Mn2VSi [F-43m, no. 216] by RPA@PBEsol (remark: doubtful: it includes the strain energy of another functional's geometry) => formation energy -0.18 eV/atom
TaNbPd [P4/mbm], 1 + 1 superlattice by r²SCAN => density of states within about 0.4 eV of the Fermi level 0.868 states/eV per atom
YBiO3 [P3m1], 1 + 1 superlattice by HSE06 => volume 14.5 Å³/atom
RbCsKCu3P2 [R3m], 1 + 1 superlattice by PBEsol => static dielectric constant 12.6
Sr2MgGa7 [P-4m2, no. 115] by r²SCAN => lattice constant a 4.398 Å, lattice constant c 11.04 Å, density 5.344 g/cm³, mean distance to the nearest neighbour 2.742 Å, mean distance from Sr to its 16 nearest neighbours 3.443 Å
ZrNbC [P3m1, no. 156], 3/3 superlattice by PET-OMat-S (machine-learned potential) => volume 15.7 Å³/atom
CuInSeS [Pmm2], 1 + 1 superlattice by r²SCAN => volume 22.8 Å³/atom
Y2Ir2AlGa2 [Cm, no. 8] by r²SCAN => volume 19.0 Å³/atom
Ti4CrWAl2Ga2 [Pm], 4 + 4 superlattice by r²SCAN => volume 16.1 Å³/atom
CuIrAl4 [P4/mmm, no. 123], 1/1 superlattice by PET-OMAD-S (machine-learned potential) => formation energy -0.40 eV/atom
HfSSe, 2D sheet by PET-OMat-S+D3(BJ) (machine-learned potential) => formation energy -1.42 eV/atom
Ga4N2PAs [Amm2] by PET-OMat-S (machine-learned potential) => volume 16.5 Å³/atom
AuAlZn [P4/nmm, no. 129], 3/3 superlattice by PBEsol => volume 17.9 Å³/atom
Ca3MgC [Pm-3m, no. 221] by LDA (remark: doubtful: it includes the strain energy of another functional's geometry) => formation energy 0.12 eV/atom
Pd4AgAuSn2 [P4/mmm, no. 123], 1/1 superlattice by r²SCAN => volume 16.8 Å³/atom
Co2GaGe [Fm-3m, no. 225] by r²SCAN => magnetic moment 0.35 μB/atom
In2H2SeS [P-1, no. 2], 2/2 superlattice by PET-OMAD-S+D3(BJ) (machine-learned potential) (remark: doubtful: it relaxed to a cell whose proportions differ from the given one's by over 8%) => bulk modulus 19 GPa
Mn4Fe2Pb3Ge3 [Pmma, no. 51], 2/2 superlattice by HSE06 => magnetic moment 1.53 μB/atom
Tl2K2SeS [P21/c, no. 14], 2/2 superlattice by r²SCAN => electron effective mass 0.55 m_e
Co4Pt2Cu3Ni3 [Pmc21, no. 26], 2/2 superlattice by SevenNet-0 (machine-learned potential) => bulk modulus 202 GPa
SrEu2Bi2 [P-3m1, no. 164] by HSE03 => magnetic moment 2.80 μB/atom
Ti2TaNb [P21/m, no. 11], 2/2 superlattice by PBEsol => elastic Debye temperature 250.8 K
Sc4InGaS2 [P-3m1, no. 164], 2/2 superlattice by SevenNet-l3i5 (machine-learned potential) => shear modulus (Hill average) 35.65 GPa, Young's modulus (Hill average) 94.53 GPa, Poisson's ratio (Hill average) 0.326, longitudinal speed of sound in a polycrystal 5.590 km/s, transverse speed of sound in a polycrystal 2.841 km/s, elastic Debye temperature 348.4 K
HfTiIr2 [P4/mmm], 1 + 1 superlattice by vdW-DF3-opt1 => volume 15.9 Å³/atom
Y2Si3Ge3 [C2/m, no. 12], 2/2 superlattice by HISS => computed band gap 0.00 eV
Sc2Se3, sheet by N12-SX => computed smallest direct gap 2.959 eV
MgCo2Zn3Sn2 [P3m1, no. 156] by TM (remark: doubtful: it includes the strain energy of another functional's geometry) => formation energy -0.07 eV/atom
WPtRhCo [Ama2, no. 40], 1/1 superlattice by rev-vdW-DF2 (remark: doubtful: it includes the strain energy of another functional's geometry) => formation energy -0.20 eV/atom
CuNi [P-3m1], 2 + 2 superlattice by r²SCAN => density of states within about 0.4 eV of the Fermi level 0.871 states/eV per atom, spin polarisation near the Fermi level -63.69 %, largest spin moment on one atom 0.632 μB
GdZn2Ge2 [I4/mmm] by r²SCAN => density of states within about 0.4 eV of the Fermi level 0.314 states/eV per atom, spin polarisation near the Fermi level -8.10 %, largest spin moment on one atom 6.818 μB
K2BrCl [P4/mmm], 1 + 1 superlattice by r²SCAN => static dielectric constant 5.1
V4MoWMnFe [Pm], 2 + 2 superlattice by PBEsol => density 9.639 g/cm³, mean distance to the nearest neighbour 2.482 Å, lattice constant a 8.311 Å, lattice constant b 2.952 Å, lattice constant c 8.348 Å, β of the conventional cell 90.01 °